Crystal  System  Theory  Remark  ⁷³Ge Fermi contact hyperfine interaction [MHz]  ⁷³Ge dipolar hyperfine constant T (A∥ = a$_{iso}$ + 2T) [MHz]
Ge  Cu substitutional (Cu$_{Ge}$), at the measured lattice, charge -1, spin 1, about C3v symmetry, nucleus: Ge with 4 Ge at 2.45 to 2.46 Å, 3.96 Å from the atom with the most spin, mean of 6 alike  DFT-HSE06  the ground state is unsure; probably depends on the cell's size; sensitive to the k-mesh; rough, as it's sensitive to the k-mesh; the isotropic part lacks core polarization  -3.34  -1.24
rutile GeO$_2$  Al–Al complex (Al$_{Ge}$–Al$_{Ge}$), charge 0, spin 1, about Cs symmetry, nucleus: Ge with 6 O at 1.83 to 1.97 Å, 1.97 Å from the atom with the most spin  PBEsol on HSE06 geometries  not a gapped ground state in this method; the isotropic part lacks core polarization  4.79  0.11